Calculated properties

Task: estimate the DD-PBE0 result for diffusion of the O vacancy in bulk monoclinic HfO2 (charge 0) (remark: the same calculation in r2SCAN missed its lab check; not relaxed in its magnetic state).
Answer: migration barrier of the O vacancy 2.08 eV